When Ba₂Ga₇Sn (space group P4mm) is calculated with r2SCAN+rVV10, the shear modulus is 33 GPa and the Young's modulus is 82 GPa.